r2SCAN+rVV10 gives the reaction C3H9OSi* + H2O → C3H10OSi + OH* at a full inhibitor layer of (dimethylamino)trimethylsilane (bound by SiMe3(NMe2) + H* → SiC3H9* + C2H7N; 2.7 per nm²) on amorphous Al2O3 with 7.2 OH per nm² (1.11 nm² cell) (remark: one patch of a glass that a learned potential made; other bonds change too; the slab has a lower form) a H–O separation at the saddle point for the bond that forms of 1.14 angstrom, an O–Al separation at the saddle point for the bond that forms of 1.86 angstrom, a d$_{TS}$(O–H) of the bond cleaved in the reaction of 1.29 angstrom, a d$_{TS}$(O–Al) of the bond cleaved in the reaction of 1.96 angstrom, a lower limit of the transition-state imaginary frequency of 551 cm⁻¹ and a ΔE$_{ZPE}$ of the transition state with respect to the isolated reactants of 0.03 eV.